Crystal, Case, Method, Remark, Result
Al on Si's site near the interface of SiO2 on the polar faces of Al0.25Ga0.75N, "5.9 Å into the amorphous SiO2 from interface 1, the metal face, (0001), of Al0.25Ga0.75N against SiO2, at a site bonded to 4 O, Fermi level at the VBM of Al0.25Ga0.75N, against fcc Al and Si", DFT-HSE06, one site in one model; a hybrid's energy for a metal is a doubtful reference; not checked against measurements, formation energy (charge +1) 2.63 eV; formation energy (charge 0) 2.74 eV; formation energy (charge -1) 3.38 eV
amorphous In-Ga oxide (In:Ga = 1:2), "Ga atom (bonded to 5 O; 3.50 Å from the defect) at an O vacancy (charge +2; the missing O was bonded to 3 Ga; nearest metals Ga at 1.9 Å, Ga at 2.2 Å, Ga at 2.6 Å, In at 2.8 Å and Ga at 3.1 Å)", LAK on r²SCAN geometries, such values missed their lab check; a learned potential made the glass; includes a lasting rearrangement of the glass, quadrupole coupling C_Q of ⁷¹Ga 16.6 MHz